Simulation summary

hydrogen-terminated Si(001)-2×1 surface with SB steps in the non-rebonded configuration, reaction SiCl4(g) + H* → SiCl3* + HCl(g) (exchange with a surface group; the two bonds swap partners) at a surface Si atom at a step's edge, 4.73 nm² simulation cell
functional: RPBE//r2SCAN+rVV10
remark: not checked against measurements
adsorption energy before reaction (negative if bound): 0.18 eV
reaction energy (from the separated reactants to the separated products): 1.49 eV
reaction energy (from the separated reactants to the adsorbed products, before desorption): 1.57 eV
desorption energy of the gaseous product: -0.08 eV

a-SiO$_2$ with 4.1 F atoms/nm², etch step (*O)2SiF2 + CF3(g) → (*O)SiF2(CF3) + *O• (CF3• breaking the Si-O back bond, from the Si side), site with one Si having initial d(Si–F) = 1.56, 1.58 Å and d(Si–O) = 1.60, 1.61 Å, breaking the 1.61 Å bond, cell area 1.45 nm²
functional: rev-vdW-DF2//r2SCAN+rVV10
remark: not checked against measurements; one patch of a glass that a learned potential made; one site of one small amorphous model; the surface is metastable, as it has a lower form
adsorption energy before reaction (negative if bound): -0.12 eV
reaction energy (from the separated reactants to the product): 2.43 eV
reaction energy (from the separated reactants to the product, at the best site found): 2.22 eV